First-principles data

PbAt2, sheet, two layers, parallel, At over a deeper At by r2SCAN+rVV10 -> unit-cell edge length a 4.615 Å, mean nearest-neighbour (NN) spacing 3.317 Å, thickness t measured between outermost atomic centres 11.24 Å, center-to-center interlayer distance 7.287 Å
Ir₂SnPb intermetallic (P-6m2) by r2SCAN -> unit-cell edge length a 4.059 Å, unit cell dimension c 5.690 Å, crystal density 14.53 g/cm³, mean nearest-neighbour (NN) spacing 2.728 Å, Pb–neighbour distance averaged over the 6 closest atoms 2.768 Å
Sc₃AsS₂ (Immm) by r2SCAN -> unit-cell edge length a 3.757 Å, b 5.317 Å, unit cell dimension c 11.25 Å, crystal density 4.046 g/cm³, mean nearest-neighbour (NN) spacing 2.647 Å, As–neighbour distance averaged over the 6 closest atoms 2.665 Å
alpha-tantalum hemicarbide by r2SCAN -> unit-cell edge length a 3.110 Å, unit cell dimension c 4.943 Å, crystal density 15.00 g/cm³, mean nearest-neighbour (NN) spacing 2.190 Å, Ta–neighbour distance averaged over the 3 closest atoms 2.190 Å; vs expt.: a = 3.091 Å (α, hexagonal), density = 15.1 g/cm³ (298 K)
Ti2Ir2SiGe (P-6m2) by r2SCAN -> unit-cell edge length a 4.210 Å, unit cell dimension c 5.726 Å, crystal density 10.97 g/cm³, mean nearest-neighbour (NN) spacing 2.560 Å, Ti–neighbour distance averaged over the 14 closest atoms 2.827 Å
lanthanum gold zinc silicide (La₂AuZnSi₂) (P-6m2) by r2SCAN -> unit-cell edge length a 4.277 Å, unit cell dimension c 8.764 Å, crystal density 7.132 g/cm³, mean nearest-neighbour (NN) spacing 2.738 Å, Si–neighbour distance averaged over the 3 closest atoms 2.469 Å
potassium niobate (Pm-3m) by HSE06 -> unit-cell edge length a 3.980 Å, crystal density 4.741 g/cm³, mean nearest-neighbour (NN) spacing 2.155 Å, K–neighbour distance averaged over the 12 closest atoms 2.814 Å; vs expt.: a = 4.007 Å (perovskite, single lattice constant given, cubic cell implied), density = 4.634 g/cm³ (cubic perovskite, calculated from crystal structure)
La₂Ni₂Au intermetallic (Cmmm) by r2SCAN -> unit-cell edge length a 3.969 Å, b 13.95 Å, unit cell dimension c 3.864 Å, crystal density 9.194 g/cm³, mean nearest-neighbour (NN) spacing 2.705 Å, La–neighbour distance averaged over the 10 closest atoms 3.111 Å
Hf₂Al intermetallic (Cmcm) by r2SCAN -> unit-cell edge length a 3.186 Å, b 15.21 Å, unit cell dimension c 4.932 Å, crystal density 10.67 g/cm³, mean nearest-neighbour (NN) spacing 2.951 Å, Hf–neighbour distance averaged over the 12 closest atoms 3.052 Å; vs expt.: Hf2Al (I4/mcm): density = 10.283 g/cm³ (X-ray)
americium oxychloride (P4/nmm) by PBEsol -> unit-cell edge length a 3.935 Å, unit cell dimension c 6.670 Å, crystal density 9.469 g/cm³, mean nearest-neighbour (NN) spacing 2.535 Å, Cl–neighbour distance averaged over the 13 closest atoms 3.157 Å; vs expt.: a = 4, c = 6.78 Å (tetragonal), density = 8.95 g/cm³ (X-ray diffraction)
InSeS (C2/m) by r2SCAN -> unit-cell edge length a 13.85 Å, b 3.868 Å, unit cell dimension c 5.351 Å, crystal density 5.266 g/cm³, mean nearest-neighbour (NN) spacing 2.540 Å, β (conventional cell) 96.34 degrees
SrSbO₂Cl (P2₁/m) by HSE06 -> unit-cell edge length a 6.929 Å, b 4.158 Å, unit cell dimension c 7.721 Å, crystal density 4.258 g/cm³, mean nearest-neighbour (NN) spacing 2.271 Å, β (conventional cell) 103.9 degrees
uranium nickel phosphide (UNiP₂) (P4/nmm) by PBEsol -> unit-cell edge length a 3.695 Å, unit cell dimension c 8.959 Å, crystal density 9.736 g/cm³, mean nearest-neighbour (NN) spacing 2.502 Å, Ni–neighbour distance averaged over the 4 closest atoms 2.301 Å
Ir₃PtNi₂ intermetallic (P3m1) by PBEsol -> unit-cell edge length a 2.688 Å, unit cell dimension c 12.72 Å, crystal density 18.54 g/cm³, mean nearest-neighbour (NN) spacing 2.566 Å, Ni–neighbour distance averaged over the 12 closest atoms 2.597 Å
Ba₃PtPd₈ intermetallic (R-3m) by r2SCAN -> unit-cell edge length a 5.594 Å, unit cell dimension c 27.04 Å, crystal density 9.915 g/cm³, mean nearest-neighbour (NN) spacing 2.848 Å, Pd–neighbour distance averaged over the 6 closest atoms 2.774 Å
strontium gold silicide (SrAuSi) (P-6m2) by r2SCAN -> unit-cell edge length a 4.282 Å, unit cell dimension c 4.639 Å, crystal density 7.050 g/cm³, mean nearest-neighbour (NN) spacing 2.778 Å, Sr–neighbour distance averaged over the 12 closest atoms 3.390 Å